1. orthorhombic GaAlS2Se (Cmc21): HSE06+D3 volume 21.2 Å³ per atom
2. cubic VW (Pm-3m), Zr_V defect, site fraction 1/16: PBEsol density of states within about 0.4 eV of the Fermi level 0.895 states/eV per atom